Calculated properties

Calculations on the polar Pca2₁ phase of Hf0.5Zr0.5O2 with 9.38 cat.% Sc and 9.38 cat.% P (stress-free, one quasi-random Hf13Zr13Sc3P3O64 cell) with r²SCAN (remark: not checked against measurements) yield a Hill-averaged bulk modulus of 176 GPa and a Hill-averaged shear modulus of 71 GPa. Calculations on a V_O–NH complex near the o-Hf0.5Zr0.5O2(100)/a-Al2O3 interface (0.7 Å into the amorphous Al2O3 from interface 1) with r²SCAN (remark: one site in one model; shallow levels aren't counted) yield a favoured charge state with the Fermi level at the valence band edge of orthorhombic Hf0.5Zr0.5O2 of 2 e and a most stable charge state for EF at the conduction band minimum of orthorhombic Hf0.5Zr0.5O2 of 0.00 e. With r2SCAN on HSE06 geometries, we obtain for nickel replacing zirconium (Ni_Zr) in m-O2Zr (charge 0, spin 1, about C1 symmetry, nucleus: O with 3 Zr at 2.03 to 2.18 Å, 4.52 Å from the atom with the most spin) (remark: a lower, rearranged state exists) a ¹⁷O quadrupolar coupling constant CQ of -1.11 MHz and a Voronoi spin population of the atom of 0.038 electrons. Calculations on PdSi (#62) (MnP-type structure, axes b < a < c, in shear on (001) along [010], other stresses relaxed) with PBEsol (remark: the same calculation in r2SCAN missed its lab check; the structure may change to another form before the highest stress; in r2SCAN an instability sets in before the peak) yield an ideal shear strength (first maximum of the true stress) of 8.78 GPa. Calculations on HfCp(NMe2)3 adsorbed on bare RuO2(110) (coverage 0.85 per nm², reacted: split into HfC6H18N3 (on O and Ru) and C5H5 (on Ru), 5 Hf-C bonds opened) with r2SCAN+rVV10 (remark: this method missed its lab check; the slab's magnetism is unchecked; the slab's magnetism is probably much exaggerated; other products may be lower) yield a reactive adsorption energy E_ads vs. gas-phase adsorbate (more negative = stronger binding) of -5.33 eV. With r²SCAN, we obtain for an ordered substitutional alloy with Ca occupying 1/16 of the Mo sites in Mo (#229) (neutral Mo15Ca cell of symmetry Pm-3m, in tension along [100], other stresses relaxed) an elastic strain energy per atom under a tensile strain of 15% of 251.4 meV atom⁻¹. Calculations on diffusion of interstitial chlorine in Si3Ti5 (#193) (in the slowest direction, within the (001) plane) with r2SCAN+rVV10 + harmonic transition-state theory on rescaled r2SCAN geometries and vibrations (remark: not checked against measurements; one saddle of the network is mostly a move of host atoms, with an assumed prefactor) yield a log10 diffusivity (m²/s, T = 100 °C) of -95.7, a log10 diffusivity (m²/s, T = 400 °C) of -55.3, a log10 diffusivity (m²/s, T = 800 °C) of -36.5, an effective activation energy of diffusivity, −kB d(ln D)/d(1/T), at 400 °C of 6.72 eV and a log10 of the diffusion pre-exponential factor D0 (m²/s) at 400 °C of -5.0. With HSE06 on r2SCAN geometries, we obtain for a Ga atom (with a share of the trapped electrons; neighbours O at 1.87, 1.89 and 1.99 Å; nearest metal Zn at 2.40 Å; 1.77 Å from the defect) at an O vacancy with one H 3.8 Å away (charge -1; as H on metal; the missing O was bonded to 2 Ga and 1 Zn; the metals nearest to the vacant site are Zn at 1.7 Å, Ga at 1.8 Å, Zn at 2.1 Å, Zn at 2.4 Å and Zn at 2.8 Å) in non-crystalline Ga-Zn oxide of metal composition Ga:Zn = 1:2 (remark: such values missed their lab check; a learned potential made the glass; metals trap two of the electrons, and in HSE06 such forms are almost never as stable as charge +1) a ⁷¹Ga NMR quadrupolar coupling parameter C_Q of -29.0 MHz and a quadrupolar asymmetry parameter ηQ of 0.65. With r2SCAN+rVV10, we obtain for the band of the C-C stretch of CH bonded to two C and Ru (mixed with the bend of CH bonded to two C and Ru; scissor of CH2 bonded to two C; one mode per cell) at the reacting site after the step Ru(chd)(CO)3 → Ru(chd)(CO)2* + CO (chd = 1,3-cyclohexadiene) on hydroxyl-terminated α-Al2O3(0001) (15.3 μ-OH/nm²) (1.4 nm² cell) (remark: not checked against measurements; the product may have lower forms) a per-cell infrared absorption intensity for light polarized normal to the surface of 0.1 km/mol. With r2SCAN+rVV10, we obtain for a free-standing 6-cation-layer (0001) slab of hexagonal P-3m1 La2O3 (indexed on a 3.9 × 3.9 × 6.1 Å cell, 2×2 cell, bare, doped with 2 N for O and 1 O vacancy per 53 Å² cell, dopants in the second cation layer) (remark: not checked against measurements) a mean number of cations bound to N of 4, an average bond length around nitrogen of 2.375 Å, a mean Bader charge qB of nitrogen of -1.71 e, a N–N NN distance of 4.05 Å, a d_min(N–V_O) of 2.31 Å and a mean Δ(bond vector) far from dopants of 0.04 Å. With LAK on r2SCAN geometries, we obtain for heavily tellurium-doped AlSb (F-43m, 1.1×10²¹ dopant atoms/cm³ on 6.25% of the antimony sites) (periodic array of neutral dopants, at the undoped r2SCAN+rVV10 lattice, no spin-orbit coupling) (remark: the same calculation in HSE06 missed its lab check; the sampled k-points may miss some valleys) an optical effective mass of the undoped host with the same number of electrons added in a jellium background of 0.414 m₀ and a bare free-carrier plasmon energy of the impurity-free host with the same number of added electrons in jellium of 1.89 eV. Calculations on the complex formed by fluorine replacing oxygen and lanthanum replacing hafnium (F_O–La_Hf) in HfO4Si (#141) (charge 0, atom: O with 1 Si at 1.60 Å, 1 Hf at 2.15 Å and 1 La at 2.30 Å, 2.3 Å from the defect) with PBEsol ΔSCF on r2SCAN geometries (remark: such values missed their lab check) yield an O 1s core-level shift (CLS) referenced to the ideal bulk crystal of -0.41 eV. Calculations on the first intermediate in the aqueous cleavage of the Si-N bond of Si(NH2)F2-N(SiH3)2 (a cluster model of silicon nitride) by water (helped by NH3) (3 further explicit waters, etchant at 1 mol/L, associative path; at this point: adduct) with B3LYP-D4/C-PCM yield a Si–N(leaving group) distance of 1.742 Å, a silicon–oxygen distance in the new bond of 1.904 Å and an entering group–reaction centre–leaving group bond angle of 89 deg. Calculations on an O atom (bonded to 2 Ga and 1 Zn; 3.92 Å from the defect) at interstitial H (charge -1; as a hydroxyl; nearest metals Ga at 2.5 Å, Zn at 2.5 Å, Zn at 2.5 Å, Zn at 2.6 Å and Ga at 2.7 Å) in non-crystalline Ga-Zn oxide of metal composition Ga:Zn = 2:1 with HSE06 on r2SCAN geometries (remark: such values missed their lab check; a learned potential made the glass; metals trap two of the electrons; includes a lasting rearrangement of the glass) yield a nuclear quadrupole coupling constant C_Q of ¹⁷O of 5.75 MHz. Calculations on Si2H6 on Ir(211) with 1.6 hfac nm⁻² preadsorbed (1.82 nm² cell, hfac: hexafluoroacetylacetonate) with RPBE//rev-vdW-DF2 (remark: the same calculation in rev-vdW-DF2 missed its lab check on clean surfaces; it may split as it lands) yield an adsorption energy, with more negative values meaning stronger binding of 0.30 eV. With RPBE//rev-vdW-DF2, we obtain for the step Ru(acac)3* → Ru(CH3C(O)CHC(CH2)O)(acac)2* + H* on the (0001) face of ruthenium precovered by 15.7 Zn atoms per nm² (1.59 nm² cell, acac: acetylacetonate) (remark: the reactant is unbound in this method, so this means little) an activation barrier relative to the adsorbed reactant of 3.10 eV. With CCSD(T)//ωB97X-D3(BJ), we obtain for the vapor-phase conversion of Ga(CH3)3 and BBr3 into Ga(CH3)2Br and BBr2CH3 by exchange of ligands (remark: not checked against measurements) a H(products) − H(reactants) at 298 K of -107.3 kJ mol⁻¹. Calculations on gaseous Ge(vinyl)3 (name: trivinylgermanium) with binary-encounter-Bethe (BEB) theory on G0W0 levels//ωB97X-D3(BJ) (remark: not checked against measurements) yield an electron kinetic energy at the ionisation cross-section peak (E_peak) of 66 eV. Calculations on an unsupported nanowire of diameter 0.46 nm with its axis along [110], made of Al2Pt (#225) (4 atoms per repeat, as Al3Pt, 300 K, current along the wire) with r²SCAN (remark: not checked against measurements; another spin state competes) yield a ballistic conductance at -0.2 eV relative to the Fermi level of 2.13 G₀, a ballistic conductance at -0.1 eV relative to the Fermi level of 3.59 G₀, a ballistic conductance at +0.1 eV relative to the Fermi level of 3.93 G₀ and a ballistic conductance at +0.2 eV relative to the Fermi level of 2.59 G₀. Calculations on the ligand transfer F* + SiBr4 → Br* + SiFBr3, which hands Br to a top In atom (originally bonded to 3 O and 3 F) on bixbyite-structure In2O3(111) fluorinated to 3.4 F per nm² (1.78 nm² cell) with rev-vdW-DF2//r2SCAN+rVV10 (remark: r2SCAN+rVV10 missed its lab check on barriers; a higher saddle may lie on the way; a lower path may exist; the barrier may be largely the molecule's release from another site; the reagent may bind far more strongly at the surface's O) yield an activation energy from the adsorbed state of 1.04 eV and an overall energy barrier, desorption included (largest energy rise from any state to any later state) of 1.04 eV. With HSE06-D3//r2SCAN+rVV10, we obtain for GeH4 on Si0.5Ge0.5(100) with Si–OH and Ge–H on every dimer, arranged on alternate sides of the row (coverage 0.82 per nm², intact) (remark: not checked against measurements; one random arrangement of the alloy) an Ead (negative values indicate attraction to the surface) of -0.36 eV. Calculations on the complex formed by lanthanum replacing zirconium and tungsten replacing hafnium (La_Zr–W_Hf) in HfO4Zr (#7) (polar orthorhombic phase, Hf and Zr in alternate (001) planes, charge -2, spin 3/2, about C1 symmetry, nucleus: Zr with 7 O at 2.05 to 2.25 Å, 3.38 Å from the atom with the most spin) with DD-PBE0 on HSE06 geometries (remark: hardly checked against measurements for such a metal; the isotropic part lacks core polarization) yield a ⁹¹Zr anisotropic hyperfine coupling constant b (A∥ = a + 2b) of 0.27 MHz. With rev-vdW-DF2 with HSE06 band edges, we obtain for silicon replacing magnesium (Si_Mg) in CdMg3Te4 (#215) (an ordered alloy, with the pure elements as reservoirs) (remark: not checked against measurements) a formation energy for EF in the middle of the band gap of 3.18 eV and a stable charge state q at midgap EF of 1 e. With r2SCAN+rVV10, we obtain for the band of the symmetric Si-C stretch of CH3 bonded to Si (mixed with the symmetric Si-O stretch of O bonded to two Si; one mode per cell) at the reacting site before the step O-SiMe3* + MoO2Cl2 → O-MoO2Cl* + SiMe3Cl (earlier: SiMe3(NMe2) binds at O-H and loses NMe2 as HNMe2) on α-cristobalite SiO2(101) with 4.9 single silanols per nm² (1.6 nm² cell) a mean internuclear distance r of the bonds taking part in the stretch of 1.860 Å and a Cartesian harmonic force constant k coupling the two atoms along their bond of 15.3 eV/Å². Calculations on the B(CH2CH3)(CH3)2 + Zn(C2H5)2 → B(CH2CH3)2(CH3) + Zn(C2H5)(CH3) TS (ligand exchange, gas phase) (singlet path, step 2 of 2) with ωB97X-D3(BJ) yield a magnitude of the imaginary wavenumber of 211 1/cm, a r_B–Zn (extra reactant–reactant bond) of 2.27 Å, a B–Zn Mayer BO (additional inter-reactant bond) of 0.15 and a net charge of the first reactant fragment from Hirshfeld population analysis of -0.21 e. With r²SCAN, we obtain for an O atom (bonded to 2 Ga and 1 Zn; 3.94 Å from the defect) at interstitial H (charge +1; as a hydroxyl; nearest metals Ga at 2.3 Å, Ga at 2.4 Å, Zn at 2.5 Å, Zn at 2.6 Å and Ga at 3.1 Å) in amorphous phase of In-Ga-Zn-O with 1:4:1 cation stoichiometry (remark: not checked against measurements; a learned potential made the glass; without the cell's charged background, about 0.2 eV higher per unit of positive charge; with the core hole its sign may differ) an O 1s XPS binding energy shift (initial-state approximation) referenced to the mean of all O sites in the defect-free film of -0.74 eV and an O 1s BE shift (initial state only, same atom, defective minus pristine) of 0.08 eV. Calculations on randomly placed S atoms on Al sites in NiAl (Pm-3m) (11.8 per 100 lattice sites, or 24% of the Al sites, atoms at rest, averaged over directions) with PBEsol + Kubo-Greenwood (remark: the lattice partly rebuilt itself on relaxing; not fully relaxed) yield a ρ0 of 126 μΩ cm and a residual resistivity per unit defect concentration of 11 μΩ cm per % of sites. With LAK on r2SCAN geometries, we obtain for an In atom (bonded to 5 O and 1 H; to 6 O without the defect; 2.16 Å from the defect) at an O vacancy holding one H (charge +1; as H on metal; the missing O was bonded to 2 In and 1 Ga; nearest metals In at 1.8 Å, In at 2.2 Å, Ga at 2.8 Å, In at 3.2 Å and In at 3.6 Å) in amorphous phase of In-Ga-Zn-O with 10:1:1 cation stoichiometry (remark: such values missed their lab check, which had only other elements; a learned potential made the glass) a quadrupole coupling constant C_Q of ¹¹⁵In of 228 MHz. Calculations on tantalum at an interstitial site (Ta_i) in Si (charge +2, 3 unpaired electrons) with r²SCAN yield a Ta–Si distance to the 4 nearest Si neighbors of 2.49 Å, a force constant k of the Ta–Si stretch (4 nearest Si atoms) of 7.7 eV/Å², a Ta–Si distance (5th to 10th nearest Si atoms) of 2.79 Å and a radial spring constant between tantalum and the 5th to 10th closest silicon atoms of 3.1 eV/Å². With binary-encounter-Bethe (BEB) theory on G0W0 levels//ωB97X-D3(BJ), we obtain for gaseous BaCl (name: barium monochloride) (remark: not checked against measurements; too low, as an outer core shell is left out) an electron-impact ionization rate constant (Maxwellian EEDF, Te = 2 eV) of 5.6e-15 m³/s, an electron-impact ionization rate constant (Maxwellian EEDF, Te = 3 eV) of 1.8e-14 m³/s, an electron-impact ionization rate constant (Maxwellian EEDF, Te = 5 eV) of 5.2e-14 m³/s and an electron-impact ionization rate constant (Maxwellian EEDF, Te = 10 eV) of 1.4e-13 m³/s. Calculations on an In atom (bonded to 3 O and 1 H; to 5 O without the defect; 1.85 Å from the defect) at an O vacancy holding one H (charge -1; as H on metal; the missing O was bonded to 1 In and 2 Ga; nearest metals Ga at 1.7 Å, In at 2.0 Å, Ga at 3.0 Å, Ga at 3.5 Å and Ga at 3.5 Å) in amorphous In-Ga oxide (In:Ga = 1:1) with r²SCAN (remark: such values missed their lab check, which had only other elements; a learned potential made the glass; it may ionize in a larger cell; metals trap two of the electrons, and in HSE06 such forms are almost never as stable as charge +1; includes a lasting rearrangement of the glass) yield a quadrupole coupling constant C_Q of ¹¹⁵In of -205 MHz and a quadrupolar asymmetry parameter ηQ of 0.88. With DD-RSH-CAM, we obtain for bismuth replacing gallium (Bi_Ga) in AlGa3P4 (#215) (an ordered alloy) (remark: spin-orbit coupling matters here, and is left out) a double donor level (+2/+1) above Ev of 0.71 eV, a double donor level (+2/+1) below Ec of 1.66 eV, a donor level (+1/0) above Ev of 1.23 eV and a donor level (+1/0) below Ec of 1.15 eV.